Computed values

Task: estimate the r²SCAN+U result for NpTi2O6 (C2/m) (remark: without scattering by spins).
Answer: a-axis lattice thermal conductivity κ_lat at room temperature (r2SCAN+U, phonon BTE) 6.30 W m-1 K-1, lattice contribution to the thermal conductivity along b at room temperature (Peierls–Boltzmann equation, r2SCAN with a Hubbard U correction) 9.46 W m-1 K-1, phonon thermal conductivity in the c direction at room temperature from the BTE with r2SCAN+U force constants 6.55 W m-1 K-1, lattice thermal conductivity along the most conductive direction at room temperature (BTE, r2SCAN+U) 9.46 W m-1 K-1 and average κ_L at room temperature without isotope scattering (r2SCAN+U, phonon BTE) 7.51 W m-1 K-1

Q: What does HSEsol give for MgP2 (Pna21)?
A: The computed bandgap is 1.95 eV.

Q: What does DFT-HSE06 give for beta-chromium arsenate?
A: The computed smallest valence-to-conduction band separation at the same k-point is 4.33 eV.

Task: estimate the DFT-r2SCAN result for Bi2MoO6 (Cmce).
Answer: ρ 8.41 g/cm3, energy relative to competing phases 57 meV atom⁻¹ and cohesive energy (E_coh) 4.69 eV atom⁻¹
In experiments on Bi2MoO6 (koechlinite, Pca21), the density is 8.29 g/cm³ (calculated from X-ray cell).